DFT results

reaction Ru(tmm)(CO)3* → Ru(CH2C(CH)CH2)(CO)3* + H* on Ru(0001), tmm: trimethylenemethane
functional: rev-vdW-DF2
remark: this method missed its lab check
activation energy from the adsorbed reactant: 0.36 eV
TS energy vs. gas-phase reactant: -3.04 eV

reaction MoHCp(CO)2* → MoH(CO)2* + (Cp)* on Mo(110)
functional: rev-vdW-DF2
remark: this method missed its lab check; a lower path, on which other bonds change too, may exist; DFT didn't follow the whole path
activation energy from the adsorbed reactant: 2.05 eV